Calculated properties

## ZrCp(NMe2)3 adsorbed on fluorinated bixbyite Y2O3(111), with 3.1 bridging F per nm², coverage 0.52 per nm², intact
r²SCAN+rVV10 results
deformation energy of the surface: 0.70 eV
adsorbate preparation energy: 1.74 eV
interaction energy of adsorbate and substrate frozen in their adsorbed geometries: -4.58 eV
E$_{ads}$,nl (nonlocal dispersion part of the adsorption energy): -1.02 eV

## initially bare TiN(100), then modified (added H: 2.8 per nm²), recoil ejection of TiH from the surface, kick along the outward normal to the group TiH as a whole, which has 5 Ti-N bonds to the surface and whose Ti lies 1.74 Å below the highest atom, 0.71 nm² cell at 0 K, one trajectory after a recoil of 8.873 eV
r²SCAN molecular dynamics results
TiH displacement along the outward normal at t = 8.8 fs: 0.510 Å
TiH displacement along the outward normal at t = 19.3 fs: 1.06 Å
TiH displacement along the outward normal at t = 29.8 fs: 1.52 Å
TiH displacement along the outward normal at t = 44.8 fs: 2.02 Å
TiH displacement along the outward normal at t = 64.3 fs: 2.50 Å
TiH displacement along the outward normal at t = 91.3 fs: 3.02 Å

## 4H-carborundum, boron replacing carbon paired with germanium replacing silicon, 4H polytype, charge +1, spin 1, on the hexagonal site of Si and the quasi-cubic site of C, about C1 symmetry, nucleus: Si with 3 C at 1.87 to 1.88 Å and 1 B at 2.00 Å, 2.0 Å from the atom with the most spin
HSE results
remark: the ground state is unsure; the isotropic part lacks core polarization
smallest-magnitude principal value of the ²⁹Si hyperfine tensor: -13.2 MHz
²⁹Si hyperfine parameter A$_{2}$ (principal values ordered by magnitude): 13.3 MHz
largest-magnitude principal component of A(²⁹Si): 13.8 MHz

## (110) surface of molybdenum, initially bare, with 1.2 nitrogen atoms added per square nanometer, recoil ejection of MoN from the surface, MoN with its shared ligands kicked outward normal to the surface, its Mo bonded to 10 surface Mo atoms and its N atoms making 3 bonds to surface Mo, Mo 1.10 Å under the uppermost atom, 0.84 nm², 0 K, one run at 9.319 eV recoil, fragment being the kicked atoms carrying any ligands that held on, minus any that split away
r²SCAN molecular dynamics results
maximum force holding the departing fragment back: 6.33 eV/Å
rise of the leaving fragment at the point of greatest force pulling it back: 0.63 Å